First-principles data

* clean GaN(10-10), gain peak (mostly the O-H stretch of OH bonded to Ga) in the infrared difference spectrum (after less before, reacting groups only, field normal to the surface, 20 cm-1 line width) of the step H2O(g) → OH* + H* (at two bonded surface atoms (bare Ga and bare N)), simulation cell of 1.3 nm²: r2SCAN+rVV10 (remark: the product may have lower forms) harmonic frequency 3751 1/cm
* amorphous SiO₂ with 4.1 OH/nm², reaction [C4H9O3P]H* + MoF6 → [C4H9O3P]MoF5* + HF at a full inhibitor layer of butylphosphonic acid (bound by BuPO3H2 + OH* → PC4H10O3* + H2O; 3.4 per nm²), 1.45 nm² surface unit cell, gas-phase pressure of 10 Pa: transition-state theory on HSE06-D3(BJ)//r2SCAN+rVV10 (remark: not checked against measurements; from a constrained structure, not a true saddle; one patch of a glass that a learned potential made; the products lie above the transition state; the slab has a lower form; the top may be a constrained point on the way into the layer; with estimated vibrations) kB T² d ln k/dT for the reaction from the adsorbed state at 400 °C 0.89 eV, common logarithm of the forward reaction rate coefficient (per second, from the adsorbed state) at 400 °C 6.6, log10 γ (γ = reaction probability per collision) at 400 °C -6.3
* adsorbed Rh cluster of size n = 3 on Al(111), lowest-energy motif found, surface reactions not excluded: r2SCAN+rVV10 (remark: may include a change of the surface itself; it reacts with the surface, and a lower structure may well be missing) min. d(Rh–Rh), intracluster 2.91 Å, nearest-neighbor distance to a surface Al atom 2.31 Å, Σm_Hirshfeld over the cluster atoms (spin only) 0.0 μ_B, E_adh, frozen free-cluster reference (positive = bound) 16.68 eV
* vapor-phase conversion of Pt(CH₃)₂(CO)₂ into PtH(SiH₃)(CH₃)₂(CO)₂ via SiH₄ oxidative addition: CCSD(T)//ωB97X-D3(BJ) (remark: the same calculation in ωB97M-V missed its lab check on transition metals' reaction enthalpies) ΔrH(298 K) 21.8 kJ/mol
* InGaZnO₄ [P2/m], vacancy-Sn pair (Va(Ga)–Sn(Ga)), cation-ordered cell, minimum-energy defect configuration for every charge state: DD-r2SCAN (remark: not checked against measurements) Ω_rel for q = -2 with EF at the valence-band maximum 11.2 Å^3, charge-state -2 relaxation volume, Fermi level pinned to the conduction band edge 3.8 Å^3, dΔE_f/dε for (001) in-plane biaxial strain (positive in tension), q = -2, εF = 0 at the VBM -265 meV/%, strain coefficient of the formation energy for uniaxial stress along [100], tension positive, charge state q = -2, EF = VBM -40 meV/%
* amorphous indium gallium zinc oxide with an atomic ratio of In:Ga:Zn = 4:1:1, In atom (with a share of the trapped electrons; neighbours O at 2.15, 2.21, 2.24 and 2.35 Å; nearest metal Ga at 2.71 Å; 4.44 Å from the defect) at an O vacancy holding one H (charge -1; as H on metal; the missing O was bonded to 2 In and 2 Ga; nearest metals Ga at 1.8 Å, Ga at 2.2 Å, In at 2.3 Å, In at 2.3 Å and Ga at 3.4 Å): r2SCAN ΔSCF (remark: not checked against measurements; a learned potential made the glass; the structure isn't a minimum in HSE06; it may ionize in a larger cell; metals trap two of the electrons, and in HSE06 such forms are almost never as stable as charge +1; without the cell's charged background, about 0.2 eV higher per unit of positive charge) ΔEB(In 3d) with respect to the pristine-film In average -0.27 eV
* gas-phase dissociative electron attachment e⁻ + BMe2(OSiMe3) → BMe2⁻ + OSiMe3: PBE0-D3(BJ)//ωB97X-D3(BJ) (remark: not checked against measurements) 0 K thermochemical threshold energy 6.32 eV
* amorphous In-Ga-Zn oxide (In:Ga:Zn = 1:3:6), O atom (bonded to 1 In, 1 Ga and 2 Zn; to 1 In, 1 Ga and 1 Zn without the defect; 3.91 Å from the defect) at interstitial H (charge -1; as a hydroxyl; nearest metals Zn at 2.4 Å, Zn at 2.4 Å, Zn at 2.6 Å, Ga at 2.7 Å and Ga at 2.8 Å): HSE06 on r2SCAN geometries (remark: such values missed their lab check; a learned potential made the glass; metals trap two of the electrons, and in HSE06 such forms are almost never as stable as charge +1; includes a lasting rearrangement of the glass; the sign means little, as η is near 1) oxygen-17 quadrupolar coupling C_Q -3.39 MHz
* bare anatase TiO2(101), ordered monolayer of the thiol C10H5F17S (R-SH → RS* + H*, R = 1H,1H,2H,2H-perfluorodecyl, H* on a surface anion), 3.45 molecules per nm², 2 per cell: r2SCAN+rVV10 on rev-vdW-DF2 geometries (remark: this kind of calculation missed its lab check; such changes were mostly too negative; protons moved, so the layer isn't quite the equation's product) work function change upon coating (vacuum level shift, no band bending) 0.29 eV
* one Sc atom on free-standing pristine monolayer 1H-WS2, where it lands, in a periodic sheet of 81 atoms: HSE06+rVV10 on r2SCAN+rVV10 geometries highest occupied level relative to vacuum on the atom side -3.82 eV, LUMO energy relative to the vacuum level on the atom's side -3.45 eV
* gaseous HfCpH⁻, doublet, anion of: (cyclopentadienyl)hydridohafnium: B2GP-PLYP-D3(BJ)//ωB97X-D3(BJ) (remark: spin-contaminated) electronic energy of the S = 3/2 state relative to the S = 1/2 state 0.32 eV
* gas-phase reaction SiH2Me2 + H2O → SiHMe2(OH) + H2: r2SCAN-D4//PBE0-D3(BJ) (remark: not checked against measurements; the barrier from the reactants' complex may be much higher) apparent enthalpy barrier of the single step at 298 K, relative to infinitely separated reactants 132.8 kJ/mol
* the gas-phase dissociation SiO → Si + O: r2SCAN-D4//ωB97X-D3(BJ) (remark: not checked against measurements) BDE at 0 K 8.04 eV
* amorphous indium gallium zinc oxide with an atomic ratio of In:Ga:Zn = 2:1:3, O atom (bonded to 2 In and 2 Zn; 2.77 Å from the defect) at an O vacancy (charge 0; the missing O was bonded to 2 In and 1 Zn; nearest metals Zn at 1.7 Å, In at 1.9 Å, In at 2.1 Å, In at 3.3 Å and Zn at 3.5 Å): HSE06 on r2SCAN geometries (remark: such values missed their lab check; a learned potential made the glass; it may ionize in a larger cell) oxygen-17 quadrupolar coupling C_Q -2.24 MHz
* amorphous indium gallium zinc oxide with an atomic ratio of In:Ga:Zn = 10:1:1, In atom (neighbours O at 2.09, 2.12, 2.15, 2.23 and 2.34 Å; H at 1.86 Å; nearest metal In at 3.19 Å; 1.86 Å from the defect) at interstitial H (charge -1; as H on metal; nearest metals In at 1.9 Å, In at 2.2 Å, In at 2.5 Å, In at 3.4 Å and In at 3.6 Å): LAK on r2SCAN geometries (remark: such values missed their lab check, which had only other elements; a learned potential made the glass; usually not the lowest form at this charge; includes a lasting rearrangement of the glass) nuclear quadrupole interaction constant C_Q(¹¹⁵In) -195 MHz, asymmetry ηQ of the quadrupole coupling tensor 0.75
* a regular Si-N bond near the interface of Si3N4 on the polar faces of GaN, 1.1 Å into the amorphous Si3N4 from interface 2, the N face, (000-1), of GaN against Si3N4, total charge 0, reaction: Si-N + HF → Si-F + H-N: HSE06 + transition-state theory with a kT/h prefactor (remark: one path at one site in one model; the bonds that change differ from those named; may include a change elsewhere in the stack; not checked against measurements) lg(kf/s⁻¹), ZPE-corrected, at 125 °C -23.8, lg(kf/s⁻¹), ZPE-corrected, at 400 °C -8.6, log10 of the reverse-reaction rate per second with zero-point vibrational energy correction, 125 °C -27.9, log10 of the reverse-reaction rate per second with zero-point vibrational energy correction, 400 °C -11.0